Calculated properties

Q: What does r²SCAN give for 4H-SiC (P63mc) with S on 6.25% of the Si sites (3.0×10²¹ cm⁻³) (periodic array of neutral dopants, site beside 4 C (quasi-cubic), at the undoped r2SCAN lattice, site symmetry m, no spin-orbit coupling) (remark: not checked against measurements)?
A: The shift on doping of the lowest level into which the valence band edge splits is -0.074 eV, the spectral weight of the lowest level into which the valence band edge splits is 44 %, the shift on doping of the second-lowest level into which the valence band edge splits is 0.156 eV and the spectral weight of the second-lowest level into which the valence band edge splits is 35 %.

Task: estimate the LAK on r2SCAN geometries result for MgZnO2 (Pmc21) with Si on 12.5% of the Zn sites (2.6×10²¹ cm⁻³) (ordered alloy, periodic array of neutral dopants, at the undoped r2SCAN lattice, site symmetry m, no spin-orbit coupling) (remark: not checked against measurements; the host is distorted throughout the cell; the valence band edge is ill-defined).
Answer: shift on doping of the lowest level into which the valence band edge splits -0.503 eV, spectral weight of the lowest level into which the valence band edge splits 10 %, shift on doping of the second-lowest level into which the valence band edge splits -0.442 eV, spectral weight of the second-lowest level into which the valence band edge splits 11 %, shift on doping of the third-lowest level into which the valence band edge splits -0.027 eV and spectral weight of the third-lowest level into which the valence band edge splits 44 %

Q: What does r²SCAN give for R3m InGaZnO4 with 25% of the Zn atoms replaced by Sb (3.1×10²¹ cm⁻³) (crystal with Ga and Zn in different layers, neutral dopants repeated periodically, lattice constants of the undoped crystal (r2SCAN), site symmetry 1, SOC excluded) (remark: not checked against measurements; the host is distorted throughout the cell; another form is close in energy, and other methods may prefer it; the valence band edge is ill-defined)?
A: The shift on doping of the lowest level into which the valence band edge splits is -0.875 eV, the spectral weight of the lowest level into which the valence band edge splits is 9 %, the shift on doping of the second-lowest level into which the valence band edge splits is -0.483 eV, the spectral weight of the second-lowest level into which the valence band edge splits is 13 %, the shift on doping of the third-lowest level into which the valence band edge splits is -0.133 eV and the spectral weight of the third-lowest level into which the valence band edge splits is 12 %.

Q: What does TASK on r2SCAN geometries give for AlN:Te (P6_3mc, N_Te = 6.7×10²⁰ cm⁻³, substitutional on 1.39% of the N sublattice) (q = 0 dopants in a periodic supercell, undoped-host r2SCAN lattice parameters, site symmetry Cs, scalar-relativistic) (remark: not checked against measurements)?
A: The shift on doping of the lowest level into which the valence band edge splits (minority spin) is -0.108 eV, the spectral weight of the lowest level into which the valence band edge splits (minority spin) is 78 %, the shift on doping of the second-lowest level into which the valence band edge splits (minority spin) is 0.559 eV and the spectral weight of the second-lowest level into which the valence band edge splits (minority spin) is 17 %.

Q: What does TASK on r2SCAN geometries give for 3C-SiC (F-43m) with Tl on 1.56% of the Si sites (7.6×10²⁰ cm⁻³) (periodic array of neutral dopants, at the undoped r2SCAN lattice, no spin-orbit coupling) (remark: not checked against measurements; its carriers are neither clearly free nor bound; the valence band edge is ill-defined)?
A: The shift on doping of the lowest level into which the valence band edge splits (majority spin) is -0.196 eV, the spectral weight of the lowest level into which the valence band edge splits (majority spin) is 49 %, the shift on doping of the second-lowest level into which the valence band edge splits (majority spin) is 0.199 eV and the spectral weight of the second-lowest level into which the valence band edge splits (majority spin) is 47 %.

Task: estimate the LAK on r2SCAN geometries result for 3C-SiC (F-43m) with V on 3.12% of the C sites (1.5×10²¹ cm⁻³) (periodic array of neutral dopants, at the undoped r2SCAN lattice, site symmetry 3m, no spin-orbit coupling) (remark: not checked against measurements; the valence band edge is ill-defined).
Answer: shift on doping of the lowest level into which the valence band edge splits (majority spin) -0.300 eV, spectral weight of the lowest level into which the valence band edge splits (majority spin) 67 %, shift on doping of the second-lowest level into which the valence band edge splits (majority spin) 0.596 eV and spectral weight of the second-lowest level into which the valence band edge splits (majority spin) 20 %

Q: What does r²SCAN give for heavily doped AlP (F-43m) with 3.12% substitution of Al by Zn ([Zn] = 7.6×10²⁰ cm⁻³) (periodic neutral impurities, r2SCAN lattice of the undoped host, spin-orbit coupling neglected) (remark: not checked against measurements)?
A: The shift on doping of the lowest level into which the valence band edge splits is -0.451 eV, the spectral weight of the lowest level into which the valence band edge splits is 9 %, the shift on doping of the second-lowest level into which the valence band edge splits is 0.124 eV and the spectral weight of the second-lowest level into which the valence band edge splits is 90 %.

Task: estimate the LAK on r2SCAN+rVV10 geometries result for 2H-MoTe2 (P63/mmc) with 12.5% of the Mo atoms replaced by V (1.6×10²¹ cm⁻³) (bulk layered material, ordered neutral dopants, lattice constants fixed at pristine r2SCAN+rVV10 values, SOC neglected) (remark: not checked against measurements; its carriers are neither clearly free nor bound; the valence band edge is ill-defined).
Answer: shift on doping of the lowest level into which the valence band edge splits (minority spin) -0.477 eV, spectral weight of the lowest level into which the valence band edge splits (minority spin) 18 %, shift on doping of the second-lowest level into which the valence band edge splits (minority spin) 0.254 eV and spectral weight of the second-lowest level into which the valence band edge splits (minority spin) 80 %

Task: estimate the r²SCAN result for AlP (F-43m) with Ge on 1.56% of the P sites (3.8×10²⁰ cm⁻³) (periodic array of neutral dopants, at the undoped r2SCAN lattice, site symmetry 3m, no spin-orbit coupling) (remark: not checked against measurements; another form is close in energy, and other methods may prefer it; the valence band edge is ill-defined).
Answer: shift on doping of the lowest level into which the valence band edge splits (majority spin) -0.180 eV, spectral weight of the lowest level into which the valence band edge splits (majority spin) 10 %, shift on doping of the second-lowest level into which the valence band edge splits (majority spin) -0.128 eV, spectral weight of the second-lowest level into which the valence band edge splits (majority spin) 35 %, shift on doping of the third-lowest level into which the valence band edge splits (majority spin) 0.131 eV and spectral weight of the third-lowest level into which the valence band edge splits (majority spin) 23 %

Task: estimate the r²SCAN result for Ta-substituted cubic SrTiO3 (Pm-3m) ([Ta] = 6.2×10²⁰ cm⁻³, 3.7% of Ti sites) (periodic neutral impurities, r2SCAN lattice of the undoped host, spin-orbit coupling neglected) (remark: not checked against measurements; forms that distort the whole host were lower).
Answer: shift on doping of the lowest level into which the valence band edge splits -0.148 eV, spectral weight of the lowest level into which the valence band edge splits 10 %, shift on doping of the second-lowest level into which the valence band edge splits -0.034 eV and spectral weight of the second-lowest level into which the valence band edge splits 89 %